First-principles data

According to MACE-MPA-0 (machine-learned potential), YGaN2 (R-3m) has a formation energy from the elements of -0.79 eV atom⁻¹. According to WC, thallium arsenic selenide (R3m, no. 160) (remark: doubtful: it includes the strain energy of another functional's geometry) has a formation energy from the elements of -0.25 eV atom⁻¹.